DFT results

CsNiNbO2F4 (C2) by r2SCAN+U → electrons per atom (filled shells, O 2p) 4.8, band centre from the valence band top (filled shells, O 2p) -2.05 eV, electrons per atom (filled shells, F 2p) 5.7, band centre from the valence band top (filled shells, F 2p) -3.41 eV
Cs2KPdF6 (I4/mmm) by r2SCAN shifted to the HSE06 gap → onset of direct absorption at 1 per μm 3.45 eV, calculated onset above band gap 0.53 eV, onset of direct absorption at 10 per μm 6.05 eV, direct absorption at 589 nm 0.00 per μm, efficiency of an ideal solar cell 0.5 μm thick by direct absorption 1.0 %
Ti4MoRh3 (I4/mmm) by r²SCAN → nearest neighbours (Ti–Mo) 2.67 Å, nearest neighbours (Ti–Rh) 2.67 Å
MgPdAgIn (F-43m) by r²SCAN → absorption of a small sphere in water (400 to 700 nm) 28 μm²/μm³, absorption of a small sphere in water (700 to 1350 nm) 1.0 μm²/μm³
CsSbS6 (P21/c) by r2SCAN+rVV10 → elastic constant (C46) 0.7 GPa
NdIr3B2 (P6/mmm) by r²SCAN → mean Bader charge (Nd) 1.64 e, mean Bader charge (Ir) -0.56 e, mean Bader charge (B) 0.02 e
Na3NiPd3O8 (C2/m) by r2SCAN+U shifted to the HSE06 gap → calculated onset above band gap 0.31 eV, onset of direct absorption at 10 per μm 2.52 eV, direct absorption at 589 nm 0.66 per μm, efficiency of an ideal solar cell 0.5 μm thick by direct absorption 16.9 %
Mg2Co2In (Immm) by r2SCAN with spin–orbit coupling → orbital moments (spins along b, Co) 0.074 μB, orbital moments (spins along b, In) -0.002 μB, orbital moments (spins along c, Co) 0.078 μB, orbital moments (spins along c, In) -0.001 μB
Cd2UWO8 (Cmmm) by r²SCAN → nearest neighbours (W–O) 1.86 Å, nearest neighbours (U–O) 1.93 Å, nearest neighbours (Cd–O) 2.22 Å
TlMnScF6 (P312) by r2SCAN+U → effective density of valence states at 300 K 3.1e+20 per cm³, distance to the next valence band of its spin 0.00 eV, distance to the valence top of the other spin 1.27 eV
La4AgAl (P21/m) by r²SCAN → interband ε2 (3 eV) 9.6, interband ε2 (5 eV) 4.1
Ta2WGa2 (P4/mbm) by r²SCAN → elastic constant (C11) 319 GPa, elastic constant (C12) 200 GPa, elastic constant (C13) 149 GPa, elastic constant (C33) 315 GPa, elastic constant (C44) 162 GPa, elastic constant (C66) 122 GPa
ZnVO3 (P-1) by r2SCAN+U → electron mass (at 7° from [11−1]) 3.9 m_e, electron mass (at 19° from [011]) 16 m_e, electron mass (at 20° from [1−11]) 28 m_e
K3Rh(C2O4)2Cl2·4H2O (C2/m) by r²SCAN → elastic constant (C11) 30.7 GPa, elastic constant (C12) 20.9 GPa, elastic constant (C13) 17.5 GPa, elastic constant (C22) 45.3 GPa, elastic constant (C23) 13.9 GPa, elastic constant (C33) 40.3 GPa
Y2Ni4ZnGe3 (P-4m2) by r²SCAN → states at the Fermi level per eV per atom of its element (Y 4d) 0.65, states at the Fermi level per eV per atom of its element (Ni 3d) 0.63, states at the Fermi level per eV per atom of its element (Zn 3d) 0.015, states at the Fermi level per eV per atom of its element (Ge 4s) 0.024, states at the Fermi level per eV per atom of its element (Ge 4p) 0.37
CsEuAt3 (Cmcm) by r2SCAN+rVV10 → quadrupole coupling size (Eu) 38.0 MHz, highest NQR line (Eu) 11.2 MHz
DyScSb (P4/nmm) by r2SCAN+rVV10 → interband ε2 (0.5 eV) 22, interband ε2 (0.75 eV) 19, interband ε2 (1 eV) 21, interband ε2 (1.25 eV) 16, interband ε2 (1.5 eV) 13, interband ε2 (2 eV) 11
calcium monocarboaluminate (Ca4Al2(CO3)(OH)12·5H2O) by r2SCAN+rVV10 shifted to the HSE06 gap → refractive index at 589 nm (at 37° from b) 1.56, refractive index at 589 nm (at 46° from c) 1.58, refractive index at 589 nm (at 20° from a) 1.58
Li2PtBr6 (P-31m) by r2SCAN+rVV10 → mean Bader charge (Li) 0.90 e, mean Bader charge (Pt) 0.67 e, mean Bader charge (Br) -0.41 e
K2SrPaS4 (P2/m) by r2SCAN+rVV10 → site moments (Pa) 0.93 μB
LiY2AgS4 (P2/m) by HSE06 → calculated least direct gap 3.09 eV, calculated band gap with spin-orbit coupling 2.66 eV
CeMgInCl6 (P-31c) by r2SCAN+U → site moments (Ce) 0.99 μB
Zr3Ni2IrZn3 (P-62m) by r²SCAN → reflectance (450 nm) 54 %, reflectance (550 nm) 53 %, reflectance (633 nm) 46 %, reflectance (650 nm) 45 %
Zr2PdH2 (I4/mmm) by r²SCAN → wavelength (dip in reflectance) 490 nm, reflectance (dip in reflectance) 32 %